Computed values

transition-state theory on r2SCAN+rVV10 (no better than guessing on published processes) run on pair of bare Cu(111) and, as its reference, amorphous SiO2 with 4.1 OH/nm², initial uptake of tetrakis(dimethylamido)hafnium after the inhibitor methanesulfonic acid (100 Pa; a layer with a one-molecule gap in each cell wherever it stays), precursor gas at 10 Pa (remark: this method missed its lab check on sticking probabilities; first steps on ideal surfaces, not a film's selectivity; one patch of a glass that a learned potential made; the slab has a lower form; this approach missed its lab check on selectivity; uptake on Cu(111) is rough; uptake on SiO2 is rough) finished: log10 of the uptake selectivity for Cu(111) over SiO2 (ratio of rates) at 150 °C = 1.8, log10 of the uptake selectivity for Cu(111) over SiO2 (ratio of rates) at 250 °C = 1.8